According to LAK on r2SCAN geometries, the amorphous oxide of In and Zn in the atomic ratio 1:3 (defect-free) (remark: such values missed their lab check, which had only other elements; a learned potential made the glass) has an average absolute indium-115 quadrupole coupling constant C_Q (mean of 7 quenched samples) of 187 MHz, an average magnitude of the ¹¹⁵In quadrupole coupling constant C_Q, lowest of 7 melt-quenched structures of 178 MHz, an average magnitude of the ¹¹⁵In quadrupole coupling constant C_Q, highest of 7 melt-quenched structures of 198 MHz and a 1σ scatter of the mean quadrupole coupling constant magnitude C_Q of ¹¹⁵In over 7 quenched samples of 8 MHz.

According to LAK on r2SCAN geometries, amorphous In-Zn oxide (In:Zn = 1:1) (defect-free) (remark: such values missed their lab check, which had only other elements; a learned potential made the glass) has an average absolute indium-115 quadrupole coupling constant C_Q (mean of 7 quenched samples) of 197 MHz, an average magnitude of the ¹¹⁵In quadrupole coupling constant C_Q, lowest of 7 melt-quenched structures of 177 MHz, an average magnitude of the ¹¹⁵In quadrupole coupling constant C_Q, highest of 7 melt-quenched structures of 204 MHz and a 1σ scatter of the mean quadrupole coupling constant magnitude C_Q of ¹¹⁵In over 7 quenched samples of 10 MHz.